At the M05-2X level, the rhodium tin telluride RhSnTe (P2$_{1}$/c, monoclinic) (at 1 GPa) shows a computed minimum direct energy gap of 2.725 eV.
At the r²SCAN-L level, the ruthenium germanide RuGe$_{2}$ (I4/mcm, tetragonal) shows a V/N of 15.8 Å³/atom.
At the SCAN0 level, high-temperature BaO$_{3}$Si (-2.4% biaxial strain in the (001) plane) shows a computed minimum direct energy gap of 7.648 eV and a median photon energy hν for optical transitions of 14.46 eV.
At the SevenNet-0+D3(BJ) (machine-learned potential) level, Cd$_{3}$S$_{6}$Te$_{2}$Zn$_{5}$ (P3m1, trigonal) (-1.6% biaxial strain in the (0001) plane) shows an E$_{strained}$ − E$_{unstrained}$ of 3.802 meV/atom and a mean biaxial stress (tension positive) of -1.637 GPa.